CdMnBr2Cl2, 2D sheet
functional: rSCAN
largest on-site spin moment: 4.418 Bohr magnetons

WMoO6 (Pm, no. 6)
functional: PBE0@PBE
calculated direct gap E_g,dir: 4.566 eV